formula & case & theory & remark & O K-edge XAS onset shift vs. the same atom in the defect-free structure [eV] & ΔE_centroid (O K-edge XAS, relative to the same atom without the defect) [eV] \\
\hline
amorphous In-Ga-Zn-O (In:Ga:Zn = 2:1:3) & O atom (of a hydroxyl; neighbours In at 2.20 Å (which has 5 O), Zn at 2.26 Å (5 O), In at 2.40 Å (6 O); H at 1.005 Å; 1.0 Å from the defect) at interstitial H (charge +1; as a hydroxyl; nearest metals In at 2.5 Å, In at 2.6 Å, Ga at 2.6 Å, Zn at 2.7 Å and In at 2.7 Å) & r2SCAN with half a core hole & such values missed their lab check; a learned potential made the glass & 1.89 & 1.48 \\
amorphous In-Ga-Zn-O (In:Ga:Zn = 1:3:2) & O atom (neighbours Ga at 1.86 Å (which has 4 O), Ga at 1.92 Å (4 O), Ga at 1.95 Å (3 O); 2.98 Å from the defect) at an O vacancy (charge 0; the missing O was bonded to 2 Ga and 1 Zn; nearest metals Ga at 1.6 Å, Ga at 1.7 Å, Zn at 1.8 Å, Ga at 3.7 Å and Zn at 3.9 Å) & LAK with a full core hole on r2SCAN geometries & such values missed their lab check; a learned potential made the glass & -0.59 & 0.04 \\